First-principles data

A neutral missing Al atom (v_Al) in orthorhombic In5Al (Cmmm) (periodic cell with 36 atoms) was studied in DFT (r2SCAN), where its density of states within about 0.4 eV of the Fermi level equals 0.440 states/eV per atom.
A (110) slab of monoclinic Ag2CuIn4 (C2/m) (8.1 Å thick film) was studied in r²SCAN+SOC, where its density of states within about 0.2 eV of the Fermi level equals 0.468 states/eV per atom.
Within DFT-LDA, monoclinic Mg3ZnTe4 (Cm) is found to have a mean electron effective mass of 0.14 electron masses.
Within DFT (r2SCAN), orthorhombic LuCuCoAs2 (F222) is found to have a theoretical band gap of 0.00 eV.
Within PET-OMAD-S (machine-learned potential), hexagonal RhIn2 (P-62m) is found to have a shear modulus (Hill average) of 28.49 GPa, a Young's modulus (Hill average) of 78.57 GPa, an elastic constant C11 of 169.1 GPa, an elastic constant C12 of 105.5 GPa, an elastic constant C13 of 99.96 GPa and an elastic constant C33 of 99.55 GPa.
tetragonal CuNi2AlTe4 (I-4) was studied in PBEsol+DMFT, where its largest lasting moment of a d shell in the paramagnet equals 0.259 μB, its largest instantaneous moment of a d shell equals 1.027 μB and its mass enhancement of the quasiparticles equals 1.547.
hexagonal CoMoP2 (P63/mmc) was studied in WC, where its theoretical band gap equals 0.00 eV.
orthorhombic RbCu2I3 (Pnma) was studied in PBEsol+D3(BJ) (remark: doubtful: it includes the strain energy of another functional's geometry), where its formation energy equals -0.79 eV per atom.